First-principles data

Task: estimate the r2SCAN+rVV10 result for the (01-13) surface of CdZnSnSb2Se in P3m1.
Answer: surface energy 0.54 J m⁻²

Q: What does r²SCAN give for a (001) slab of BaCu$_{4}$O$_{8}$SrY in #38?
A: The surface energy is 0.79 J m⁻².